At the LDA level, a germanium-for-antimony substitution (GeSb) in Heusler MgNi₂Sb (on 1 of 8 sublattice sites) shows a DOS within ~0.4 eV of E_F of 0.482 states/eV per atom.
According to TASK, a sheet of KPb2C2O6F (P63/mmc) (1 layer) has an E_vac − E_VBM of 5.23 eV.